orthorhombic O6SnSr2Ti (Pmm2, no. 25) by r2SCAN meta-GGA (remark: doubtful) -> harmonic mean of the directional hole effective masses 1.129 m_0
cubic perovskite Br3CaCs (Pm-3m, no. 221) by DFT (PBEsol) (remark: doubtful) -> harmonic mean of the directional hole effective masses 1.281 m_0
trigonal Pt2S6Sn (P-3m1, no. 164) by PBE+D3(BJ) (remark: doubtful: the gap is so narrow that the bands may be inverted) -> harmonic mean of the directional hole effective masses 1.194 m_0
Cl3Ga4N3, 2D sheet, +2% uniaxial strain along the shortest lattice vector, other dimensions fixed by PBE+D3(BJ) -> harmonic mean of the directional hole effective masses 2.256 m_0